Simulation summary

tetragonal Na2Zn2O3 in No. 96, -1% equibiaxial strain in (100)
functional: DFT (LDA)
hole mass (harmonic mean over directions): 0.881 m_e

orthorhombic YScBN3 in No. 44
functional: rSCAN
hole mass (harmonic mean over directions): 1.200 m_e

trigonal TiSn2S6 in No. 164, -1.2% equibiaxial strain in (0001)
functional: PBE+D3(BJ)
remark: doubtful
hole mass (harmonic mean over directions): 0.982 m_e

monoclinic La2GeSiO7 in No. 8
functional: optB88-vdW
remark: doubtful
hole mass (harmonic mean over directions): 3.092 m_e

rhodochrosite (manganous carbonate) in No. 167
functional: LDA+U
hole mass (harmonic mean over directions): 2.117 m_e
largest spin moment on one atom: 4.592 μB
measured: ordered moment 5 μB (calcite, for Mn)

Ba2In2O5 in Ima2
functional: DFT (r2SCAN)
remark: doubtful
hole mass (harmonic mean over directions): 0.718 m_e

orthorhombic PbMgBr2I2 in No. 25
functional: r²SCAN+D3(BJ)
remark: doubtful
hole mass (harmonic mean over directions): 1.579 m_e

rhombohedral Bi2AlGaO6 in No. 146
functional: DFT (PBEsol)
hole mass (harmonic mean over directions): 1.676 m_e

rhombohedral Li2Co3NbO8 in No. 166, -3% strain applied along the [1-100] axis
functional: DFT (PBE)
remark: doubtful
hole mass (harmonic mean over directions): 2.511 m_e

orthorhombic Ti2N2O in No. 36, +2% strain applied along the [100] axis
functional: LDA+U
remark: doubtful
hole mass (harmonic mean over directions): 2.226 m_e

PbGeSi2O8 in Pm
functional: DFT (PBEsol)
hole mass (harmonic mean over directions): 4.198 m_e

monoclinic Mg3Al2N4 in No. 15, +1.2% strain applied along the [100] axis
functional: DFT (PBE)
remark: doubtful
hole mass (harmonic mean over directions): 0.745 m_e

rhombohedral AlIn3O6 in No. 146
functional: DFT (PBE)
remark: doubtful
hole mass (harmonic mean over directions): 1.727 m_e

rhombohedral titanium(IV) oxide in No. 166
functional: GLLB-SC
remark: doubtful
hole mass (harmonic mean over directions): 1.705 m_e
measured: TiO2 (anatase, I41/amd): hole mass 0.8 m_e

trigonal WMo3Se2Te6 in No. 156, -1.2% equibiaxial strain in (0001)
functional: rVV10
hole mass (harmonic mean over directions): 0.760 m_e
energy relative to the unstrained cell: 3.326 meV/atom
mean in-plane stress, positive in tension: -1.829 GPa

CSi2O6 in C222
functional: LDA+U
remark: doubtful
hole mass (harmonic mean over directions): 2.215 m_e

monoclinic Sn3GeSi2N8 in No. 6, +0.5% equibiaxial strain in (100)
functional: revPBE+D3(BJ)
remark: doubtful
hole mass (harmonic mean over directions): 2.039 m_e

monoclinic zinc metasilicate in No. 12
functional: DFT (PBEsol)
remark: doubtful
hole mass (harmonic mean over directions): 0.991 m_e

orthorhombic NaPF4 in No. 63
functional: PBE+D3(BJ)
hole mass (harmonic mean over directions): 3.040 m_e

Ruddlesden-Popper distrontium stannate in No. 139, +1.6% equibiaxial strain in (110)
functional: mBJ
remark: doubtful
hole mass (harmonic mean over directions): 1.820 m_e

rhombohedral Cs2Al2SO3 in No. 166
functional: GLLB-SC
hole mass (harmonic mean over directions): 2.329 m_e

tetragonal yttrium orthotantalate in No. 115, at p = 6 GPa
functional: DFT (PBE)
hole mass (harmonic mean over directions): 1.299 m_e

trigonal Cd5ZnS5Se in No. 156
functional: LAK
hole mass (harmonic mean over directions): 0.510 m_e

triclinic Mg4SnGeSi2O12 in No. 1
functional: rSCAN
remark: doubtful
hole mass (harmonic mean over directions): 4.157 m_e

orthorhombic ZrSi2O6 in No. 21, at the lattice parameters of GeSi2O6
functional: DFT (LDA)
hole mass (harmonic mean over directions): 2.196 m_e

rhombohedral yttrium monoaluminate in No. 148
functional: DFT (PBEsol)
hole mass (harmonic mean over directions): 1.624 m_e

trigonal Al4Se3S in No. 156, at the lattice parameters of Ga4Se3S
functional: PBEsol+D3
hole mass (harmonic mean over directions): 0.427 m_e

tetragonal Tl2CdSnTe4 in No. 121, under uniaxial strain of +1.5% in the [110] direction, other dimensions fixed
functional: DFT (PBE)
hole mass (harmonic mean over directions): 0.475 m_e
energy relative to the unstrained cell: 0.617 meV/atom
uniaxial stress, positive in tension: 0.433 GPa

CsP4F13 in I-4
functional: PBE+D3(BJ)
hole mass (harmonic mean over directions): 4.233 m_e

trigonal LiSrLaZr3O9 in No. 156
functional: DFT (PBE)
hole mass (harmonic mean over directions): 1.614 m_e

rhombohedral Al2PSb in No. 160, at p = 4 GPa
functional: DFT (r2SCAN)
hole mass (harmonic mean over directions): 0.247 m_e

hexagonal boron nitride, applied [11-20]–[1-100] shear of +1.5%
functional: non-SCC DFTB+LJ (tight binding)
remark: doubtful
hole mass (harmonic mean over directions): 0.951 m_e